Simulation summary

bare W(110), bis(tert-butylimido)bis(dimethylamido)molybdenum adsorbed, 1.48 nm² cell
functional: r2SCAN+rVV10
shortest N–W distance between the molecule and the surface (N in the molecule, W in the surface): 1.96 Å
shortest Mo–W distance between the molecule and the surface (Mo in the molecule, W in the surface): 2.66 Å
adsorption-induced elongation of the molecule's longest-stretched Mo-N bond: 19 %
net Bader charge on the adsorbed molecule: -1.73 e